DFT results

At the DFT-HSE06 level, K5 Te3 in I4/m shows a calculated band gap of 0.85 eV.